LC-ωPBE-D3(BJ)/SMD//B3LYP-D4 predicts that the breaking of the Ge-O bond in a cluster model of GeO2, Ge(OH)3-OGe(OH)3, on reaction with H2SO4 in the aqueous phase (3 further explicit waters, etchant at 1 mol/L, its parts already together, associative path) (remark: this method missed its lab check) has a free energy of the pre-reaction complex with respect to the isolated reactants at 25 °C of 8.8 kJ mol⁻¹, a free energy of TS1 (Ge–O formation with H transfer) relative to the isolated reactants at 25 °C of 27.8 kJ mol⁻¹, a G(first intermediate, adduct) − G(separated reactants) at 25 °C of 10.3 kJ mol⁻¹, a free energy of intermediate 2 (an adduct) with respect to the isolated reactants at 25 °C of 35.7 kJ mol⁻¹, a Gibbs free energy of the third intermediate (adduct) relative to the separated reactants at 25 °C of 39.5 kJ mol⁻¹ and a Gibbs free energy of the product complex relative to the separated reactants at 25 °C of 21.1 kJ mol⁻¹.
LC-ωPBE-D3(BJ)/SMD//B3LYP-D4 gives Ge-Si bond oxidation in an aqueous medium with HO2⁻ as the oxidant (SiGe represented by a GeH(SiH3)F-SiH3 cluster) (3 further explicit waters, etchant at 1 mol/L, multistep oxidation) (remark: this method missed its lab check) a free energy of the pre-reaction complex with respect to the isolated reactants at 25 °C of 12.4 kJ mol⁻¹, a G(first intermediate, adduct) − G(separated reactants) at 25 °C of 19.8 kJ mol⁻¹, a Gibbs energy of the second intermediate relative to the separated reactants (with the bond whole, 25 °C) of 13.7 kJ/mol, a Gibbs energy of the third transition state relative to the separated reactants (Ge-O forms, Ge-Si breaks, O-O breaks and H transfer, 25 °C) of 56.4 kJ/mol and a Gibbs free energy of the product complex relative to the separated reactants at 25 °C of -456.5 kJ mol⁻¹.
DLPNO-CCSD(T)/CBS//B3LYP-D4 plus ωB97M-V/SMD solvation predicts that Si nitride Si-N bond cleavage by F⁻ (Si(NHSiH3)2(NH2)-NH2 cluster, water as solvent) (3 further explicit waters, etchant at 1 mol/L, associative path) (remark: this method missed its lab check) has a free energy of the pre-reaction complex with respect to the isolated reactants at 25 °C of 29.1 kJ mol⁻¹, an activation free energy from the separated reactants to the first transition state (Si–F bond formation) at 25 °C of 61.3 kJ mol⁻¹, a G(first intermediate, adduct) − G(separated reactants) at 25 °C of 47.5 kJ mol⁻¹, a free energy of intermediate 2 (an adduct) with respect to the isolated reactants at 25 °C of 37.1 kJ mol⁻¹, a TS3 free energy vs. free reactants (Si-N bond rupture, 25 °C) of 65.6 kJ mol⁻¹ and a Gibbs free energy of the product complex relative to the separated reactants at 25 °C of -0.1 kJ mol⁻¹.
ωB97M-V/C-PCM//B3LYP-D4 predicts that the aqueous cleavage of the Zn-O bond of Zn(OH)(H2O)2-OSn(OH)3 (a cluster model of an oxide of In, Ga, Zn or Sn, such as IGZO or ITO) by H3PO4 (3 further explicit waters, etchant at 1 mol/L, a path on which the metal first binds the new group) (remark: this method missed its lab check; includes the metal's uptake of water; the metal may hold too few waters; forms with a further bridge, which can be much lower, were left out) has a free energy of the pre-reaction complex with respect to the isolated reactants at 25 °C of -120.3 kJ mol⁻¹, an activation free energy from the separated reactants to the first transition state (Zn–O bond formation) at 25 °C of -117.6 kJ mol⁻¹, a Gibbs free energy of the intermediate (bond intact, new non-water ligand on the metal) relative to the separated reactants at 25 °C of -122.6 kJ mol⁻¹, a Gibbs free energy of TS2 (Zn–O bond cleavage) relative to the separated reactants at 25 °C of -103.8 kJ mol⁻¹ and a Gibbs free energy of the product complex relative to the separated reactants at 25 °C of -101.9 kJ mol⁻¹.
LC-ωPBE-D3(BJ)/SMD//B3LYP-D4 gives the aqueous cleavage of the Si-Si bond of SiF-Si across the dimer of a nine-atom cage cut from Si(100) and capped with H (a cluster model of silicon) by HF (3 further explicit waters, etchant at 1 mol/L, associative path) (remark: this method missed its lab check) a free energy of the pre-reaction complex with respect to the isolated reactants at 25 °C of 30.5 kJ mol⁻¹, a free energy of TS1 (Si–F formation with H transfer) relative to the isolated reactants at 25 °C of 56.4 kJ mol⁻¹, a G(first intermediate, adduct) − G(separated reactants) at 25 °C of 53.6 kJ mol⁻¹, a free energy of the second transition state (Si–Si bond breaking) with respect to the isolated reactants at 25 °C of 87.7 kJ mol⁻¹, a free energy of intermediate 2, with the bond cleaved and a new group on the centre, relative to the isolated reactants at 25 °C of 81.6 kJ mol⁻¹ and a Gibbs free energy of the product complex relative to the separated reactants at 25 °C of -64.8 kJ mol⁻¹.
ωB97M-V/C-PCM//B3LYP-D4 gives the aqueous cleavage of the Si-H bond of SiH2(GeH3)-H (a cluster model of SiGe) by OH⁻ (3 further explicit waters, etchant at 1 mol/L, associative path) (remark: this method missed its lab check) a free energy of the pre-reaction complex with respect to the isolated reactants at 25 °C of 39.7 kJ mol⁻¹, an activation free energy from the separated reactants to the first transition state (Si–O bond formation) at 25 °C of 46.1 kJ mol⁻¹, a G(first intermediate, adduct) − G(separated reactants) at 25 °C of 10.4 kJ mol⁻¹, a Gibbs free energy of TS2 (Si–H bond cleavage) relative to the separated reactants at 25 °C of 65.2 kJ mol⁻¹, a free energy of intermediate 2, with the bond cleaved and a new group on the centre, relative to the isolated reactants at 25 °C of 52.0 kJ mol⁻¹ and a Gibbs free energy of the product complex relative to the separated reactants at 25 °C of -64.1 kJ mol⁻¹.
ωB97M-V/C-PCM//B3LYP-D4 predicts that the reaction GeH(SiH3)2-H + F⁻ (Ge-H cleavage, aqueous, SiGe cluster model) (3 further explicit waters, etchant at 1 mol/L, direct path with no adduct) (remark: this method missed its lab check) has a free energy of the pre-reaction complex with respect to the isolated reactants at 25 °C of 45.1 kJ mol⁻¹, a relative Gibbs free energy of the TS for Ge–O formation, Ge–H cleavage and H transfer at 25 °C (separated reactants = 0) of 183.2 kJ mol⁻¹ and a Gibbs free energy of the product complex relative to the separated reactants at 25 °C of 54.2 kJ mol⁻¹.
ωB97M-V/SMD//B3LYP-D4 predicts that HF-induced Si–C bond rupture in Si(CH2SiH3)F2-CH2SiH3 (a molecular model of SiC or SiCO) in aqueous media (3 further explicit waters, etchant at 1 mol/L, associative path) (remark: this method missed its lab check) has a free energy of the pre-reaction complex with respect to the isolated reactants at 25 °C of 32.9 kJ mol⁻¹, a free energy of TS1 (Si–F formation with H transfer) relative to the isolated reactants at 25 °C of 41.3 kJ mol⁻¹, a G_rel of the intermediate (adduct, 25 °C, separated reactants as reference) of 39.8 kJ mol⁻¹, a Gibbs free energy of TS2 (Si–C bond cleavage with 2 H transfers) relative to the separated reactants at 25 °C of 156.7 kJ mol⁻¹ and a Gibbs free energy of the product complex relative to the separated reactants at 25 °C of -46.2 kJ mol⁻¹.